DFT results

## CH<sub>3</sub>Cl(a) → CH<sub>3</sub>(a) + Cl(a) on the Rh(100) facet
harmonic transition-state theory on optB88-vdW//rev-vdW-DF2 results
remark: the same calculation in rev-vdW-DF2 missed its lab check on barriers
base-10 logarithm of the forward reaction rate constant in s⁻¹ at 200 °C: 6.6
base-10 logarithm of the forward reaction rate constant in s⁻¹ at 300 °C: 7.8
base-10 logarithm of the forward reaction rate constant in s⁻¹ at 400 °C: 8.6
log₁₀(k_−1/s⁻¹), reverse step, per site with θ = 1 for each reacting adsorbate, T = 300 °C: -4.4
log10 of the reactive sticking coefficient at 300 °C: -1.6

## CH<sub>3</sub>CH<sub>2</sub>I* dissociation to C<sub>2</sub>H<sub>5</sub>* + I* on O/Ru(0001) with 9.8 O atoms/nm², surface cell area 1.02 nm²
harmonic transition-state theory on rev-vdW-DF2 results
remark: this method missed its lab check on clean surfaces' barriers; a structure isn't fully relaxed
base-10 logarithm of the forward reaction rate constant in s⁻¹ at 200 °C: 7.1
base-10 logarithm of the forward reaction rate constant in s⁻¹ at 300 °C: 8.2
base-10 logarithm of the forward reaction rate constant in s⁻¹ at 400 °C: 9.1

## dissociation of adsorbed CH<sub>3</sub>C(CH<sub>3</sub>)NCHCHN into CH<sub>3</sub>C(CH<sub>2</sub>)NCHCHN* and H* on Al-terminated NiAl(100)
harmonic transition-state theory on RPBE//rev-vdW-DF2 results
base-10 logarithm of the forward reaction rate constant in s⁻¹ at 200 °C: 4.1
base-10 logarithm of the forward reaction rate constant in s⁻¹ at 300 °C: 5.7
base-10 logarithm of the forward reaction rate constant in s⁻¹ at 400 °C: 6.9
log₁₀(k_−1/s⁻¹), reverse step, per site with θ = 1 for each reacting adsorbate, T = 300 °C: 1.3

## HCHO(ads) → CH<sub>2</sub>(ads) + O(ads) on Mo(110) at a N(CH<sub>3</sub>)<sub>2</sub> precoverage of 4.5 nm⁻², surface cell area 1.12 nm²
harmonic transition-state theory on r2SCAN+rVV10//rev-vdW-DF2 results
remark: the same calculation in rev-vdW-DF2 missed its lab check on clean surfaces' barriers; the layer rearranges into a higher form than its reference, and a lower one may exist
base-10 logarithm of the forward reaction rate constant in s⁻¹ at 200 °C: 5.2
base-10 logarithm of the forward reaction rate constant in s⁻¹ at 300 °C: 6.6
base-10 logarithm of the forward reaction rate constant in s⁻¹ at 400 °C: 7.6
log₁₀(k_−1/s⁻¹), reverse step, per site with θ = 1 for each reacting adsorbate, T = 300 °C: -10.2

## elementary step SiHCl<sub>3</sub>* → SiHCl<sub>2</sub>* + Cl* on tetragonal MoSi<sub>2</sub>(112) (Si termination) with (CH<sub>3</sub>)<sub>3</sub>CN pre-adsorbed at 2.4 per nm², surface cell area 1.65 nm²
harmonic transition-state theory on rev-vdW-DF2 results
remark: this method missed its lab check on clean surfaces' barriers; the barrier may be too low, as DFT didn't follow the whole path
base-10 logarithm of the forward reaction rate constant in s⁻¹ at 200 °C: -4.8
base-10 logarithm of the forward reaction rate constant in s⁻¹ at 300 °C: -1.9
base-10 logarithm of the forward reaction rate constant in s⁻¹ at 400 °C: 0.1
log10 of the reactive sticking coefficient at 300 °C, neglecting site blocking by the layer: -15.0

## reaction Ir(C2H4)2(acac)* + O* → Ir(CH3C(O)CC(CH3)O)(C2H4)2* + OH* on Ir(211) precovered with 7.7 O per nm², 1.82 nm² cell, acac: acetylacetonate
harmonic transition-state theory on rev-vdW-DF2 results
remark: this method missed its lab check on clean surfaces' barriers; the barrier may be too high, as the path starts above the reactants' lowest state; may be too fast, as any rise to the separated fragments isn't counted
log10 of the forward reaction rate per site in s⁻¹ at unit coverages and 200 °C: -12.3
log10 of the forward reaction rate per site in s⁻¹ at unit coverages and 300 °C: -8.0
log10 of the forward reaction rate per site in s⁻¹ at unit coverages and 400 °C: -5.0

## the reaction Hf(NH3)CpCl3* → Hf(NH2)CpCl3* + H* on Hf/N-terminated HfN(100)
harmonic transition-state theory on optB88-vdW//rev-vdW-DF2 results
remark: the same calculation in rev-vdW-DF2 missed its lab check on barriers; an adsorbate's ring lies on the surface, and has nearly left its metal; the barrier may be far too high, as the path may not begin at the reactant's lowest pose
base-10 logarithm of the forward reaction rate constant in s⁻¹ at 200 °C: -8.1
base-10 logarithm of the forward reaction rate constant in s⁻¹ at 300 °C: -4.5
base-10 logarithm of the forward reaction rate constant in s⁻¹ at 400 °C: -2.1

## reaction Al(CH3)2(Cp)* → Al(CH3)(Cp)* + CH3* on Al/Cu-terminated θ-CuAl2(101)
harmonic transition-state theory on rev-vdW-DF2 results
remark: this method missed its lab check on barriers
base-10 logarithm of the forward reaction rate constant in s⁻¹ at 200 °C: 10.4
base-10 logarithm of the forward reaction rate constant in s⁻¹ at 300 °C: 10.8
base-10 logarithm of the forward reaction rate constant in s⁻¹ at 400 °C: 11.0
log₁₀(k_−1/s⁻¹), reverse step, per site with θ = 1 for each reacting adsorbate, T = 300 °C: 9.4
log10 of the reactive sticking coefficient at 300 °C: 0.0